Relaxed structures from a DFT study of an ordered monolayer of the carboxylic acid C8H8O2 (R-COOH → RCOO* + H*, R = benzyl, H* on a surface anion) on bare α-Al2O3(0001)

They can include metastable forms, forms that only their symmetry keeps from distorting, and reference structures, such as a clean host or a free molecule. Many lattices were held, and may come from another functional. Learned potentials proposed many of the starting structures, and made any amorphous part.

A slab (16 Al, 16 C, 16 H and 28 O atoms), relaxed in rev-vdW-DF2 with the first 10 atoms held:
76
Lattice="2.6948 7.7793 0 -4.4914 1.5559 0 0 0 36" pbc="T T F"
Al -4.49 1.556 1
Al -0.897 4.668 1
O -1.574 0.59 1.137
O -3.192 2.625 1.137
O -0.621 3.009 1.137
O -2.472 5.258 1.137
O 0.401 5.737 1.137
O -1.519 7.677 1.137
Al -3.592 4.149 2.002
Al 0.001 7.261 2.002
Al -1.796 2.075 2.3
Al -2.692 6.743 2.301
O -0.216 1.621 3.298
O -2.192 3.664 3.29
O 0.615 4.046 3.295
O -1.112 6.296 3.298
O 1.404 6.784 3.3
O -0.28 8.715 3.314
Al -0.007 0.007 4.194
Al -0.896 4.666 4.181
Al -3.593 4.137 4.624
Al 0.016 7.283 4.648
O -1.354 0.477 5.532
O -3.363 2.517 5.509
O -0.606 3.217 5.508
O -2.27 5.136 5.454
O 0.22 5.65 5.498
O -1.533 7.89 5.524
Al -2.714 6.677 6.35
Al -1.779 2.101 6.467
Al -4.38 1.528 6.802
Al -0.883 4.697 6.816
O 0.671 4.271 7.61
O -1.348 6.29 7.626
H -0.595 6.925 7.637
O -2.855 1.129 7.678
O -2.029 3.612 7.677
O -0.371 1.505 7.759
O 1.521 6.843 7.875
Al -3.565 4.209 8.238
H 1.867 6.124 8.447
Al -1.639 0.676 8.954
O 0.594 2.898 10.025
O -0.215 7.712 10.14
O 2.611 7.689 10.054
O -1.532 2.131 10.187
C -1.361 8.177 10.5
C -0.58 2.872 10.565
H -2.119 6.312 11.175
C -2.109 7.361 11.528
H -0.264 4.72 11.567
H 1.341 6.16 11.552
C -0.835 3.79 11.73
H -1.907 4.044 11.724
H -3.907 2.996 12.364
H 0.457 8.138 12.43
C -1.53 7.421 12.934
C -0.467 3.202 13.081
C 0.277 2.028 13.236
C -0.22 7.819 13.227
H 1.099 5.194 13.79
C -2.365 7.049 13.996
H -1.454 4.816 14.113
C -0.864 3.906 14.226
C -3.854 3.151 14.515
C 0.235 7.821 14.549
H -3.269 2.24 14.623
H 1.256 8.138 14.757
C -1.913 7.057 15.315
C -0.509 3.47 15.5
C 0.255 2.312 15.648
C -0.602 7.439 15.597
H -2.597 6.761 16.116
H -0.834 4.043 16.374
H 0.548 1.959 16.641
H -0.232 7.448 16.626

A slab (16 Al, 16 C, 16 H and 28 O atoms), relaxed in rev-vdW-DF2 with the first 10 atoms held:
76
Lattice="2.6948 7.7793 0 -4.4914 1.5559 0 0 0 36" pbc="T T F"
Al -4.49 1.556 1
Al -0.897 4.668 1
O -1.574 0.59 1.137
O -3.192 2.625 1.137
O -0.621 3.009 1.137
O -2.472 5.258 1.137
O 0.401 5.737 1.137
O -1.519 7.677 1.137
Al -3.592 4.149 2.002
Al 0.001 7.261 2.002
Al -1.797 2.074 2.3
Al 1.796 5.186 2.3
O -0.217 1.625 3.303
O -2.192 3.665 3.307
O 0.612 4.044 3.289
O -1.114 6.292 3.303
O 1.401 6.777 3.306
O -0.286 8.711 3.288
Al -4.485 1.558 4.184
Al -0.893 4.669 4.185
Al -3.594 4.143 4.637
Al 0 7.255 4.636
O -1.417 0.504 5.488
O -3.387 2.491 5.506
O -0.604 3.242 5.526
O -2.316 5.172 5.489
O 0.206 5.602 5.508
O -1.503 7.909 5.52
Al -1.787 2.102 6.444
Al -2.681 6.773 6.437
Al -0.975 4.668 6.789
Al 2.618 7.781 6.787
O -0.451 1.527 7.639
O -2.124 3.542 7.592
O -1.354 6.194 7.635
O 1.468 6.653 7.591
O -3.037 1.097 7.841
O 0.555 4.212 7.867
Al 0.843 2.47 8.289
Al -0.059 7.138 8.281
H -2.781 1.596 8.728
H 0.824 4.719 8.731
O 0.134 7.085 10.048
O -2.209 2.076 10.09
O -3.425 3.962 10.055
O 1.425 5.255 10.159
C -2.44 3.225 10.518
C 1.14 6.403 10.555
H -1.403 4.913 11.202
H -0.692 0.406 11.281
H -0.584 3.347 11.524
C -1.547 3.874 11.547
C 1.964 7.124 11.595
H -1.505 8.272 11.55
H -0.55 6.344 12.598
H 1.299 4.175 12.718
C -2.103 3.88 12.955
C 1.453 7.054 13.022
C -2.914 4.928 13.407
C 0.164 6.641 13.371
H -1.102 2.05 13.516
H -3.847 1.545 13.783
C -1.739 2.871 13.852
C 2.33 7.446 14.042
C 1.163 3.421 14.738
C -0.23 6.609 14.712
H -1.237 6.28 14.964
H 0.546 4.253 15.077
C -2.144 2.924 15.187
C 1.937 7.418 15.379
C -2.936 3.98 15.635
C 0.652 6.995 15.72
H -1.828 2.133 15.872
H 2.649 7.721 16.152
H -3.251 4.033 16.681
H 0.335 6.965 16.766

A slab (16 Al, 16 C, 16 H and 28 O atoms), relaxed in rev-vdW-DF2 with the first 10 atoms held:
76
Lattice="2.6948 7.7793 0 -4.4914 1.5559 0 0 0 36" pbc="T T F"
Al -4.49 1.556 1
Al -0.897 4.668 1
O -1.574 0.59 1.137
O -3.192 2.625 1.137
O -0.621 3.009 1.137
O -2.472 5.258 1.137
O 0.401 5.737 1.137
O -1.519 7.677 1.137
Al -3.592 4.149 2.002
Al 0.001 7.261 2.002
Al -1.794 2.075 2.302
Al 1.797 5.187 2.3
O -0.212 1.627 3.3
O -2.193 3.676 3.298
O 0.621 4.047 3.315
O -1.117 6.286 3.297
O 1.4 6.774 3.292
O -0.284 8.713 3.291
Al -0.904 4.67 4.18
Al -1.792 9.331 4.185
Al 0.003 7.262 4.624
Al -3.589 4.157 4.655
O -3.343 2.524 5.498
O -0.65 3.233 5.508
O 0.203 5.64 5.513
O -1.505 7.878 5.503
O 1.329 8.25 5.457
O -2.275 5.154 5.557
Al -1.775 2.006 6.411
Al 1.772 5.225 6.475
Al -4.449 1.575 6.802
Al -0.852 4.667 6.767
O -2.915 1.165 7.649
O -0.391 1.589 7.596
O 1.591 6.689 7.641
O 0.661 4.223 7.654
O -1.227 6.255 7.745
O -2.057 3.686 7.849
Al 0.143 7.376 8.281
Al 0.742 2.63 8.422
H -1.709 6.106 8.637
H -1.626 3.303 8.665
O -0.462 3.146 9.915
O -3.521 3.083 10.105
O 0.072 7.111 10.062
O -1.812 5.881 10.242
C -0.054 2.12 10.584
C -0.692 6.238 10.677
H -1.83 2.007 11.719
H -0.824 0.547 11.755
C -0.791 1.651 11.801
H 0.961 5.485 11.776
C -0.117 5.649 11.942
H -0.569 4.654 12.072
H -1.494 8.053 12.317
H -2.731 4.218 12.363
C -0.184 2.085 13.123
C -0.341 6.453 13.204
C -1.098 7.625 13.244
C -3.358 4.089 13.252
H -2.002 1.629 14.183
C -0.971 1.968 14.276
H 0.777 5.04 14.385
C 0.179 5.952 14.406
C -2.837 4.374 14.517
H 2.528 7.601 14.484
C -1.362 8.252 14.465
H -1.809 4.721 14.608
C -0.45 2.249 15.538
C -0.075 6.58 15.623
C 0.876 2.665 15.663
C -0.863 7.731 15.658
H -1.089 2.14 16.418
H 0.343 6.161 16.543
H -3.19 4.444 16.646
H -1.082 8.233 16.605

A slab (24 Al, 16 C, 16 H and 40 O atoms), relaxed in rev-vdW-DF2 with the first 15 atoms held:
96
Lattice="1.7966 12.4468 0 -4.4914 1.5559 0 0 0 36" pbc="T T F"
Al -4.49 1.556 1
Al -0.897 4.668 1
Al -1.796 9.335 1
O -1.574 0.59 1.137
O -3.192 2.625 1.137
O -0.621 3.009 1.137
O -2.472 5.258 1.137
O 0.401 5.737 1.137
O -1.519 7.677 1.137
O 1.121 8.369 1.137
O -0.498 10.404 1.137
O -2.417 12.344 1.137
Al -3.592 4.149 2.002
Al 0.001 7.261 2.002
Al -0.897 11.929 2.002
Al -1.796 2.077 2.305
Al -2.695 6.74 2.3
Al 0.9 9.857 2.302
O -0.223 1.621 3.302
O -2.195 3.67 3.295
O -3.878 5.602 3.296
O -1.113 6.29 3.3
O -3.092 8.336 3.287
O -0.279 8.716 3.294
O -2.011 10.961 3.304
O 0.502 11.455 3.299
O -1.181 13.379 3.31
Al -0.004 0.004 4.193
Al -0.897 4.662 4.197
Al -1.797 9.329 4.164
Al -3.595 4.153 4.631
Al -0.002 7.258 4.632
Al -0.901 11.944 4.646
O -3.373 2.527 5.498
O -0.614 3.232 5.515
O -2.282 5.163 5.491
O 0.233 5.643 5.506
O -1.523 7.91 5.49
O -3.169 9.811 5.485
O -0.643 10.311 5.506
O -2.446 12.564 5.521
O 0.397 12.917 5.557
Al -2.683 6.73 6.441
Al -1.799 2.104 6.533
Al 0.914 9.796 6.452
Al -1.744 9.394 6.74
Al -4.476 1.598 6.778
Al -0.888 4.716 6.811
O -2.177 10.914 7.623
O -2.987 1.157 7.668
O -0.399 1.552 7.687
O -2.03 3.61 7.672
O -3.855 5.854 7.697
O -1.296 6.276 7.652
O -2.963 8.314 7.66
O -0.274 8.902 7.681
O 0.649 11.357 7.843
Al -3.604 4.188 8.06
Al -0.99 12.003 8.268
Al -0.087 7.301 8.359
H -2.444 8.122 8.523
H 0.985 10.907 8.699
H -2.775 2.72 9.789
O -1.92 7.997 9.922
H -1.953 5.063 10.136
O 0.339 6.69 10.068
O -1.001 12.071 10.063
O 1.252 10.37 10.274
C -3.357 3.425 10.399
C -3.015 7.809 10.508
C -2.878 4.726 10.622
H -0.432 0.423 10.836
C -2.094 11.917 10.763
C -0.036 1.421 11.039
C -3.559 5.588 11.507
C -3.042 6.986 11.783
C -0.693 2.267 11.923
C -0.21 3.561 12.155
H -2.01 6.945 12.164
C -1.822 11.734 12.243
H 0.672 8.31 12.265
H -1.2 10.822 12.319
H -1.601 1.933 12.431
H 0.808 5.923 12.529
H -1.152 12.555 12.547
H -0.743 4.22 12.847
C 0.574 9.035 13.077
C -3.005 11.651 13.164
H -1.168 8.081 13.928
C -0.467 8.916 14
C 1.306 11.05 14.172
H -2.484 13.443 14.247
C -0.63 9.868 15.01
C 0.255 10.943 15.087
H -1.455 9.781 15.72
H 0.128 11.701 15.864

A slab (24 Al, 16 C, 16 H and 40 O atoms), relaxed in rev-vdW-DF2 with the first 15 atoms held:
96
Lattice="2.6948 7.7793 0 -5.3896 6.2234 0 0 0 36" pbc="T T F"
Al -0.897 4.668 1
Al -5.389 6.224 1
Al -1.796 9.335 1
O -0.621 3.009 1.137
O -2.472 5.258 1.137
O 0.401 5.737 1.137
O -4.091 7.293 1.137
O -1.519 7.677 1.137
O 1.121 8.369 1.137
O -3.37 9.925 1.137
O -0.498 10.404 1.137
O -2.417 12.344 1.137
Al 0.899 2.594 2.002
Al -3.592 4.149 2.002
Al 0.001 7.261 2.002
Al -2.694 6.741 2.303
Al 0.894 9.852 2.301
Al -3.589 11.414 2.303
O -0.211 1.621 3.303
O -2.179 3.665 3.32
O 0.601 4.041 3.299
O -3.875 5.614 3.315
O -1.121 6.293 3.294
O 1.396 6.773 3.286
O -3.09 8.352 3.299
O -0.279 8.713 3.286
O -2.021 10.943 3.323
Al -0.9 4.699 4.196
Al 2.671 7.766 4.211
Al -1.764 9.313 4.221
Al 0.898 2.594 4.526
Al -3.592 4.148 4.658
Al -0.007 7.257 4.656
O -2.273 5.127 5.526
O 0.22 5.605 5.491
O -1.527 7.896 5.491
O 1.308 8.259 5.469
O -0.684 10.29 5.512
O -2.417 12.587 5.48
O -0.549 3.184 5.63
O -4.263 7.287 5.587
O -3.308 9.791 5.604
Al 0.865 9.767 6.519
Al -3.563 11.485 6.498
Al -2.648 6.739 6.61
Al -0.934 4.723 6.799
Al 2.676 7.756 6.865
Al -1.766 9.334 6.877
Al -4.474 8.761 7.151
O -0.413 1.545 7.645
O -2.196 10.906 7.615
O 0.602 4.218 7.725
O -3.859 5.768 7.661
O -1.239 6.217 7.685
O 1.515 6.666 7.655
O -2.92 8.231 7.681
O -0.257 8.893 7.696
O -2.053 3.572 7.767
Al 0.011 7.284 8.32
Al -1.013 11.958 8.313
H -1.707 3.162 8.723
H 0.637 4.532 8.724
O -1.693 2.703 10.078
O -0.061 7.146 10.106
O -0.901 11.687 10.072
O 0.348 4.923 10.16
H -2.773 6.618 10.311
C -0.069 10.836 10.626
C -0.104 5.972 10.676
H -4.637 8.191 10.712
C -2.845 7.123 11.279
C -3.894 8.018 11.495
H -1.352 9.583 11.695
C -0.497 10.242 11.943
H -2.626 11.981 11.908
C -0.745 5.919 12.051
H -1.079 4.88 12.213
C -1.879 6.896 12.272
H 0.318 9.598 12.304
C -3.991 8.698 12.713
H 0.059 6.096 12.79
C -2.039 12.062 12.826
H 0.588 3.19 12.872
C -0.912 11.245 12.995
C -1.994 7.578 13.489
H 2.125 7.407 13.657
C -3.042 8.475 13.711
C -2.4 12.979 13.813
C -2.862 3.577 14.176
H -1.983 2.939 14.318
H -1.245 7.413 14.271
H -3.101 9.016 14.659
C -4.348 5.302 14.989
C -3.232 4.485 15.171
H -4.63 6.026 15.757
H -2.641 4.558 16.087

A slab (24 Al, 16 C, 16 H and 40 O atoms), relaxed in rev-vdW-DF2 with the first 15 atoms held:
96
Lattice="1.7966 12.4468 0 -4.4914 1.5559 0 0 0 36" pbc="T T F"
Al -4.49 1.556 1
Al -0.897 4.668 1
Al -1.796 9.335 1
O -1.574 0.59 1.137
O -3.192 2.625 1.137
O -0.621 3.009 1.137
O -2.472 5.258 1.137
O 0.401 5.737 1.137
O -1.519 7.677 1.137
O 1.121 8.369 1.137
O -0.498 10.404 1.137
O -2.417 12.344 1.137
Al -3.592 4.149 2.002
Al 0.001 7.261 2.002
Al -0.897 11.929 2.002
Al -1.796 2.082 2.3
Al -2.697 6.738 2.303
Al 0.9 9.852 2.303
O -0.228 1.621 3.29
O -2.201 3.674 3.29
O -3.888 5.602 3.287
O -1.117 6.298 3.297
O -3.088 8.335 3.299
O -0.277 8.718 3.3
O -2.001 10.953 3.318
O 0.504 11.446 3.308
O -1.177 13.375 3.298
Al -4.482 1.574 4.172
Al -0.909 4.668 4.197
Al -1.79 9.313 4.184
Al -3.604 4.175 4.634
Al -0.005 7.236 4.642
Al -0.889 11.932 4.635
O -3.391 2.531 5.478
O -0.644 3.217 5.498
O -2.302 5.176 5.492
O 0.213 5.616 5.487
O -1.487 7.918 5.536
O -3.187 9.83 5.481
O -2.43 12.581 5.491
O 0.387 12.913 5.544
O -0.648 10.292 5.569
Al 0.968 9.848 6.366
Al -1.822 2.108 6.521
Al -2.712 6.742 6.53
Al -0.004 0.073 6.753
Al -0.926 4.685 6.791
Al -1.836 9.325 6.792
O -3.022 1.16 7.638
O -2.975 8.247 7.599
O -2.205 10.907 7.609
O -0.434 1.542 7.688
O -2.077 3.586 7.652
O 0.582 4.26 7.697
O -1.32 6.21 7.676
O 0.619 11.331 7.8
O -0.329 8.829 7.917
Al -3.634 4.171 8.105
Al -1.013 12.019 8.229
Al 0.018 7.045 8.36
H 1.008 10.994 8.701
H -0.377 9.322 8.769
H -2.865 2.768 9.825
O -1.026 12.079 10.015
H -1.884 5.061 10.056
O 0.265 6.682 10.109
O 1.222 10.501 10.197
C -3.406 3.545 10.386
O -2.103 8.996 10.351
C -2.826 4.815 10.559
C -3.002 8.194 10.616
C -2.13 11.987 10.706
H -0.566 0.669 10.903
C -0.107 1.649 11.056
C -3.423 5.761 11.416
H -1.671 6.979 11.724
C -2.763 7.094 11.659
C -0.685 2.577 11.914
C -0.099 3.838 12.091
C -1.884 11.81 12.186
H 0.606 8.397 12.309
H -1.305 10.871 12.265
H -1.604 2.329 12.452
H -1.179 12.605 12.484
H -3.115 7.51 12.622
H -0.565 4.555 12.776
C 0.509 9.164 13.081
C 1.422 10.227 13.108
H -1.23 8.257 13.981
C -0.528 9.094 14.013
C 1.249 11.232 14.068
H -2.538 13.625 14.098
C -0.684 10.095 14.975
C 0.203 11.172 14.993
H -1.506 10.046 15.692
H 0.082 11.968 15.731

A slab (16 Al, 8 C, 8 H and 26 O atoms), relaxed in rev-vdW-DF2 with the first 10 atoms held:
58
Lattice="2.6948 7.7793 0 -4.4914 1.5559 0 0 0 36" pbc="T T F"
Al -4.49 1.556 1
Al -0.897 4.668 1
O -1.574 0.59 1.137
O -3.192 2.625 1.137
O -0.621 3.009 1.137
O -2.472 5.258 1.137
O 0.401 5.737 1.137
O -1.519 7.677 1.137
Al -3.592 4.149 2.002
Al 0.001 7.261 2.002
Al -1.795 2.075 2.303
Al 1.797 5.188 2.302
O -0.215 1.624 3.303
O -2.193 3.674 3.296
O 0.618 4.045 3.304
O -1.117 6.288 3.302
O 1.401 6.78 3.291
O -0.284 8.713 3.298
Al -0.9 4.667 4.182
Al -1.795 9.33 4.19
Al 0.9 2.606 4.641
Al -0.003 7.257 4.628
O -3.355 2.536 5.51
O -0.641 3.237 5.506
O -2.287 5.144 5.543
O 0.24 5.636 5.5
O -1.514 7.896 5.515
O 1.314 8.254 5.483
Al -1.783 2.034 6.42
Al -2.682 6.758 6.544
Al -4.481 1.579 6.801
Al -0.855 4.722 6.755
O -0.401 1.591 7.612
O -2.944 1.177 7.66
O 0.618 4.249 7.684
O -1.268 6.221 7.67
O 1.579 6.709 7.721
O -2.017 3.623 7.793
Al 0.005 7.303 8.093
Al 0.824 2.633 8.236
H -1.577 3.376 8.665
H -1.59 7.708 9.762
O -3.633 3.78 10.015
H -2.697 1.753 10.305
O -1.083 3.289 10.293
C -0.688 7.49 10.356
H -1.16 5.385 10.597
C -0.221 2.477 10.683
C 0.175 8.537 10.713
C -0.498 6.202 10.883
C -1.446 0.531 11.584
C 0.555 5.981 11.768
C -0.477 1.655 11.933
C 1.419 7.026 12.115
H 0.724 4.982 12.177
H -4.029 2.793 12.323
H -0.922 2.316 12.697
H 2.258 6.83 12.789

A slab (16 Al, 8 C, 8 H and 26 O atoms), relaxed in rev-vdW-DF2 with the first 10 atoms held:
58
Lattice="2.6948 7.7793 0 -4.4914 1.5559 0 0 0 36" pbc="T T F"
Al -4.49 1.556 1
Al -0.897 4.668 1
O -1.574 0.59 1.137
O -3.192 2.625 1.137
O -0.621 3.009 1.137
O -2.472 5.258 1.137
O 0.401 5.737 1.137
O -1.519 7.677 1.137
Al -3.592 4.149 2.002
Al 0.001 7.261 2.002
Al -1.795 2.075 2.303
Al 1.796 5.185 2.303
O -0.215 1.617 3.303
O -2.195 3.667 3.3
O 0.613 4.046 3.29
O -1.117 6.295 3.299
O 1.402 6.779 3.305
O -0.284 8.71 3.297
Al -0.894 4.675 4.191
Al -1.793 9.33 4.182
Al -3.586 4.146 4.635
Al -0.009 7.256 4.637
O -1.417 0.5 5.51
O -3.373 2.488 5.515
O -0.622 3.228 5.481
O -2.296 5.156 5.495
O 0.206 5.634 5.504
O -1.507 7.896 5.55
Al -1.753 2.117 6.445
Al 1.764 5.169 6.505
Al -0.046 0.016 6.763
Al -0.945 4.648 6.797
O -0.404 1.534 7.65
O -2.109 3.53 7.645
O 1.559 6.675 7.649
O 0.582 4.255 7.674
O -1.348 6.172 7.695
O -3.004 1.065 7.858
Al 0.853 2.628 8.211
Al -0.005 7.1 8.165
H -2.902 1.635 8.693
H 0.403 5.425 9.637
H 2.21 7.095 9.913
O 0.611 2.639 10.044
O -3.173 2.07 10.249
C 0.29 6.243 10.373
C -3.858 3.042 10.64
C 1.36 7.131 10.59
H -1.65 5.559 11.062
C -0.813 6.239 11.244
C 1.343 8.043 11.651
C -0.265 1.312 11.856
H -0.734 2.277 12.103
C -0.805 7.099 12.34
C 0.263 7.983 12.539
H -4.119 2.569 12.708
H -1.646 7.103 13.037
H -2.459 0.888 13.393

A slab (16 Al, 8 C, 8 H and 26 O atoms), relaxed in rev-vdW-DF2 with the first 10 atoms held:
58
Lattice="2.6948 7.7793 0 -4.4914 1.5559 0 0 0 36" pbc="T T F"
Al -4.49 1.556 1
Al -0.897 4.668 1
O -1.574 0.59 1.137
O -3.192 2.625 1.137
O -0.621 3.009 1.137
O -2.472 5.258 1.137
O 0.401 5.737 1.137
O -1.519 7.677 1.137
Al -3.592 4.149 2.002
Al 0.001 7.261 2.002
Al -1.796 2.074 2.303
Al -2.693 6.742 2.301
O -0.214 1.625 3.294
O -2.192 3.671 3.305
O 0.621 4.048 3.313
O -1.113 6.284 3.295
O 1.398 6.775 3.3
O -0.286 8.714 3.292
Al 0 0.007 4.187
Al -0.9 4.666 4.189
Al -3.587 4.139 4.642
Al 0.007 7.272 4.626
O -1.375 0.476 5.484
O -3.359 2.51 5.503
O -0.614 3.215 5.516
O -2.275 5.165 5.534
O 0.179 5.636 5.529
O -1.517 7.863 5.486
Al 1.757 5.214 6.398
Al -1.791 2.046 6.513
Al -0.864 4.619 6.801
Al -1.771 9.299 6.781
O 1.589 6.613 7.62
O -2.951 1.105 7.656
O -0.402 1.484 7.671
O -2.007 3.574 7.7
O 0.697 4.205 7.685
O -1.185 6.212 7.842
Al -3.612 4.084 8.111
Al 0.195 7.356 8.322
H -1.898 6.176 8.517
H -2.506 3.508 9.942
O 0.431 7.386 10.064
H -4.212 1.77 10.401
C -3.445 3.797 10.447
H -2.86 5.883 10.742
C 0.16 1.214 10.822
C 0.906 3.54 10.97
C -0.065 7.573 11.26
O -1.22 7.286 11.592
C -0.856 1.458 11.752
C -0.144 3.801 11.85
C -0.994 2.765 12.248
H -0.29 4.806 12.251
C 0.945 8.129 12.263
H 1.577 7.264 12.544
H -1.793 2.978 12.966
H 0.392 8.454 13.156

A slab (16 Al, 8 C, 8 H and 26 O atoms), relaxed in rev-vdW-DF2 with the first 10 atoms held:
58
Lattice="2.6948 7.7793 0 -4.4914 1.5559 0 0 0 36" pbc="T T F"
Al -4.49 1.556 1
Al -0.897 4.668 1
O -1.574 0.59 1.137
O -3.192 2.625 1.137
O -0.621 3.009 1.137
O -2.472 5.258 1.137
O 0.401 5.737 1.137
O -1.519 7.677 1.137
Al -3.592 4.149 2.002
Al 0.001 7.261 2.002
Al -1.797 2.075 2.302
Al -2.693 6.743 2.305
O -0.221 1.62 3.299
O -2.192 3.668 3.291
O 0.615 4.046 3.294
O -1.112 6.291 3.305
O 1.399 6.785 3.3
O -0.282 8.712 3.306
Al -0.002 0.002 4.187
Al -0.894 4.661 4.188
Al -3.592 4.146 4.624
Al -0.004 7.269 4.645
O -3.37 2.524 5.495
O -0.608 3.226 5.505
O -2.278 5.151 5.479
O 0.241 5.639 5.513
O -1.545 7.904 5.514
O 1.297 8.255 5.549
Al -2.68 6.701 6.434
Al -1.793 2.095 6.521
Al -4.474 1.601 6.77
Al -0.875 4.696 6.795
O -2.017 3.595 7.649
O -1.286 6.258 7.616
O -2.984 1.159 7.67
O -0.392 1.552 7.69
O 0.643 4.271 7.696
O 1.545 6.716 7.811
Al -3.58 4.166 8.057
Al -0.09 7.334 8.254
H 1.887 6.298 8.695
H -3.002 2.371 9.624
H -1.327 4.171 9.989
O -2.432 7.309 10.144
O -0.186 7.257 10.063
C -3.176 3.132 10.399
C -2.203 4.11 10.644
C -1.33 6.969 10.614
H -0.581 0.728 11.03
C 0.186 1.483 11.233
C -2.339 5.011 11.712
C -1.311 6.108 11.871
H -0.296 5.703 12.002
C 0.06 2.357 12.309
C 1.04 3.333 12.547
H -1.55 6.747 12.739
H -0.813 2.297 12.963
H 0.921 4.022 13.389
